Calculated properties

Calculations on the point defect F(Te) in zincblende cadmium(II) telluride (μ_tot(q = 0) = 1 μB, μ_tot(q = -1) = 0 μB) with r2SCAN (remark: one charge is never the lowest (negative U); it has rearranged away from the named sites; this method missed its lab check) yield a transition level ε(0/1-) measured from the VBM of 0.67 eV and a transition level ε(0/1-) measured down from the CBM of 0.50 eV. Calculations on the point defect Bi(Y) in YAl3N4 (space group Cm) (atomically ordered alloy) with HSE06 (remark: spin-orbit coupling matters here, and is left out; a charge may not be stable; the host's gap may be too narrow) yield a transition level ε(0/1-) measured from the VBM of 3.62 eV and a transition level ε(0/1-) measured down from the CBM of 0.11 eV. Calculations on the point defect Pt(i) in Ga3AlP4 (space group P-43m) (atomically ordered alloy) with DD-RSH-CAM (remark: a lower state may be missing; spin-orbit coupling matters here, and is left out; less sure for a partly filled d or f shell; this method missed its lab check) yield a transition level ε(1+/0) measured from the VBM of 0.51 eV and a transition level ε(1+/0) measured down from the CBM of 1.86 eV. With DD-r²SCAN, we obtain for the C(Si)–Mg(Si) center in 4H-carborundum (space group P6_3mc) (charge-state-specific ground-state geometry) (remark: not checked against measurements) a transition level ε(1-/2-) measured from the VBM of 1.74 eV, a shift per unit pressure of the (-1/-2) defect level measured from the valence band edge, ET − EV of 3 meV/GPa and a pressure coefficient of EC − ε(-1/-2) of 0 meV/GPa. Calculations on interstitial Y in amorphous Si2N2O (mean over the most stable site of each cell) with r2SCAN (remark: not checked against measurements; a learned potential made the glass; the guest binds to a flaw of the glass in some cells; a charge between them is left out, as it didn't stay on the guest) yield a transition level ε(3+/1+) measured from the VBM of 0.47 eV. With r²SCAN+rVV10 with HSE06 band edges, we obtain for the point defect Pt(Sb) in orthorhombic antimony(III) selenide (space group Pnma) (at the 4c position, 6 × Se at ⟨d⟩ = 2.95 Å) (remark: spin-orbit coupling matters here, and is left out; less sure for a partly filled d or f shell; a charge may not be stable) a transition level ε(3+/1+) measured from the VBM of 0.27 eV, a transition level ε(3+/1+) measured down from the CBM of 1.14 eV, a transition level ε(1-/3-) measured from the VBM of 1.20 eV and a transition level ε(1-/3-) measured down from the CBM of 0.21 eV. Calculations on N on O's site next to interstitial H in beta-Ga2O3 (space group C2/m) (on the O site with 3 Ga neighbours at a mean 1.87 Å, net spin 0 μB at charge +2 and 1 μB at charge +1, in a metastable form at charge +1) with HSE06 (remark: one charge is never the lowest (negative U); the pair isn't bound at some charges) yield a transition level ε(2+/1+) measured from the VBM of 1.38 eV and a transition level ε(2+/1+) measured down from the CBM of 2.82 eV. Calculations on the point defect Ag(Sr) in tausonite (strontium titanium oxide) with HSE06 (remark: less sure for a partly filled d or f shell; the host's gap is unsure) yield a transition level ε(3+/1-) measured from the VBM of 0.65 eV and a transition level ε(3+/1-) measured down from the CBM of 2.68 eV.